r2SCAN ΔSCF on r2SCAN+rVV10 geometries predicts that a surface Ir atom (bonded to 9 Ir, and to Cl and Ta of the adsorbate; 1.2 Å below the adsorbate-free surface's top heavy atom) beside reacted TaCl5 (split into Cl4Ta (on Ir and O) and Cl (on Ir)) on Ir(111) surface with a 1/4 ML (2×2) oxygen overlayer in fcc hollow sites (adsorbed at a surface density of 0.98 × 10¹⁴ per cm²) (remark: its lab check passed, but had no case like this; other products may be lower) has a core-level Ir 4f7/2 binding energy (from the Fermi level, calibrated to one measured line) of 60.65 eV, a core-level Ir 4f7/2 binding-energy shift (relative to the substrate's own line) of -0.16 eV, an initial-state part of the Ir 4f7/2 shift (relative to the substrate's own line) of -0.21 eV and a final-state (screening) part of the Ir 4f7/2 shift (relative to the substrate's own line) of 0.05 eV.